When a cobalt-on-zirconium substitution in monoclinic O2Zr [#14] (charge +1, spin 2, about C1 symmetry, nucleus: Zr with 7 O at 2.04 to 2.28 Å, 3.15 Å from the atom with the most spin) is calculated with r2SCAN on HSE06 geometries (remark: not checked against measurements; a lower, rearranged state exists; the ground state is unsure), the quadrupole interaction constant eQV_zz/h for zirconium-91 is -27.0 MHz.